First-principles data

We ran MS-PBEl on the (001) surface of Ca2Pd6Ga (C2/m) (11.7 Å film) (remark: doubtful: it includes the strain energy of another functional's geometry) and found that its surface energy is 0.92 J/m².

When a neutral Pt vacancy (site 1 of 2) in CaPt2 (P63/mmc) (36-atom cell) is calculated with r2SCAN meta-GGA, the mean outward shift of the defect site's first shell of neighbours is 0.004 Å and the largest shift of a host atom is 0.020 Å.